{"compound": "Lu3BiSn4O14", "space_group": "No. 166", "method": "r²SCAN + SOC", "valence-band spin splitting [meV]": 0.00, "valence-band spin-splitting constant [eV Å]": 0.00, "SOC-induced conduction-band spin splitting [meV]": 0.00, "k-linear conduction-band spin-splitting coefficient [eV Å]": 0.00}
{"compound": "Ag2CdSBr2", "space_group": "No. 36", "method": "r²SCAN + SOC", "valence-band spin splitting [meV]": 42, "SOC-induced conduction-band spin splitting [meV]": 0.00, "k-linear conduction-band spin-splitting coefficient [eV Å]": 0.05}
{"compound": "barium orthogermanate (Ba2GeO4)", "space_group": "No. 62", "method": "r²SCAN + SOC", "valence-band spin splitting [meV]": 0.00, "valence-band spin-splitting constant [eV Å]": 0.00, "SOC-induced conduction-band spin splitting [meV]": 0.00, "k-linear conduction-band spin-splitting coefficient [eV Å]": 0.00}
{"compound": "C4H8N2O3", "space_group": "No. 14", "method": "r²SCAN + SOC", "valence-band spin splitting [meV]": 0.00, "valence-band spin-splitting constant [eV Å]": 0.00, "SOC-induced conduction-band spin splitting [meV]": 0.00, "k-linear conduction-band spin-splitting coefficient [eV Å]": 0.00}
{"compound": "Pd4Te3Br4", "space_group": "P-1", "method": "r²SCAN + SOC", "valence-band spin splitting [meV]": 0.00, "valence-band spin-splitting constant [eV Å]": 0.00, "SOC-induced conduction-band spin splitting [meV]": 0.00, "k-linear conduction-band spin-splitting coefficient [eV Å]": 0.00}
{"compound": "Rb2Ba3Br8", "space_group": "No. 12", "method": "r²SCAN + SOC", "valence-band spin splitting [meV]": 0.00, "valence-band spin-splitting constant [eV Å]": 0.00, "SOC-induced conduction-band spin splitting [meV]": 0.00, "k-linear conduction-band spin-splitting coefficient [eV Å]": 0.00}
{"compound": "KNaLaTaO5", "space_group": "No. 129", "method": "r²SCAN + SOC", "valence-band spin splitting [meV]": 0.00, "valence-band spin-splitting constant [eV Å]": 0.00, "SOC-induced conduction-band spin splitting [meV]": 0.00, "k-linear conduction-band spin-splitting coefficient [eV Å]": 0.00}
{"compound": "MgTaVO6", "space_group": "No. 102", "method": "r²SCAN + SOC", "valence-band spin splitting [meV]": 0.00, "SOC-induced conduction-band spin splitting [meV]": 18}